## orthorhombic CoB (Pnma)
DFT-PBEsol results
density of states N(E) averaged over approximately EF ± 0.4 eV: 0.305 states/eV per atom

## tetragonal Pt2CdZn (P4/mmm), indium incorporated on the cadmium sublattice, site fraction 1/8
DFT (LDA) results
density of states N(E) averaged over approximately EF ± 0.4 eV: 0.226 states/eV per atom